Calculated properties

Task: estimate the r2SCAN result for BaZn2Si2O7 (#63).
Answer: Fröhlich coupling constant α for electrons 2.86, polaronic binding energy of a conduction electron 136 meV, polaron effective mass m*_p (electron) 0.76 mₑ, Fröhlich electron-phonon coupling parameter for holes 7.81 and effective LO phonon energy ħω_LO 46 meV

Q: What does r2SCAN give for Eu3(BO3)2 (#15)?
A: The Eu root mean square displacement (1D RMSD) at 298 K is 0.085 Å, the B root mean square displacement (1D RMSD) at 298 K is 0.085 Å and the O root mean square displacement (1D RMSD) at 298 K is 0.101 Å.

Q: What does r²SCAN + spin-orbit coupling give for electrons in HgZn3O4 (Pmn21) (remark: The undoped crystal's own electrons and holes change the coefficient by 10 μV/K or more up to 10¹⁸ per cm³ at 300 K, up to 10¹⁹ at 600 K and up to 10¹⁹ at 900 K, and the second set's often at heavier doping and lower temperature too. Those values hang on the gap, and on giving electrons and holes the same relaxation time. r2SCAN usually makes a gap too narrow. HSE06 gives these bands a gap of 1.22 eV)?
A: The peak thermoelectric power factor per relaxation time at 300 K for a thermopower magnitude of 100 μV/K or more is 0.82 ×10¹⁰ W/(m K² s), the peak thermoelectric power factor per relaxation time at 600 K for a thermopower magnitude of 100 μV/K or more is 2.6 ×10¹⁰ W/(m K² s) and the peak thermoelectric power factor per relaxation time at 900 K for a thermopower magnitude of 100 μV/K or more is 5.2 ×10¹⁰ W/(m K² s).

Task: estimate the HSE06 result for MgS (#160).
Answer: electronic part of the relative permittivity (ε_el) 3.73, index of refraction (n) 1.93, birefringence Δn 0.020, R (below E_g) 0.101 and electronic polarizability 5.16 Å³ per formula unit
When MgS (Fm-3m) is measured, the refractive index is 2.268 (at 589 nm, 298 K). When MgS (rock-salt, Fm-3m) is measured, the electronic permittivity is 5.11.

Q: What does r²SCAN+U give for Ba3Ta2MoO9 (P-3m1) (at 600 K)?
A: The upper cut-off frequency enclosing 50% of the integrated spectral thermal conductivity κ(ω) for 100 nm grains is 92 cm^-1 and the upper cut-off frequency enclosing 90% of the integrated spectral thermal conductivity κ(ω) for 100 nm grains is 328 cm^-1.

Q: What does r²SCAN+rVV10 give for Tl2Se3 (#15)?
A: The energy above the convex hull is 36 meV per atom, the energy of cohesion is 2.82 eV per atom, the ρ is 7.78 g cm⁻³ and the DFT+SOC formation energy is -0.209 eV per atom.

Q: What does r²SCAN+rVV10 and r²SCAN give for CdZnTe2 (P3m1)?
A: The highest thickness-shear piezoelectric coupling K² is 1.6 %, the highest e_31,f under substrate clamping is 0.23 C/m² and the maximum energy harvesting figure of merit is 0.6 GPa.

Q: What does r²SCAN + spin-orbit coupling give for ReP3 (Pnma) (remark: The undoped crystal's own electrons and holes change the coefficient by 10 μV/K or more up to 10¹⁸ per cm³ at 300 K, up to 10²⁰ at 600 K and up to 10²⁰ at 900 K, and the second set's often at heavier doping and lower temperature too. Those values, of which some even have their sign reversed, hang on the gap, and on giving electrons and holes the same relaxation time. r2SCAN usually makes a gap too narrow. HSE06 gives these bands a gap of 0.39 eV)?
A: The relaxation-time-normalized electrical conductivity of the undoped crystal at 300 K is 0.15 ×10¹⁸ per Ω m s, the relaxation-time-normalized electrical conductivity of the undoped crystal at 600 K is 1.3 ×10¹⁸ per Ω m s and the relaxation-time-normalized electrical conductivity of the undoped crystal at 900 K is 3.8 ×10¹⁸ per Ω m s.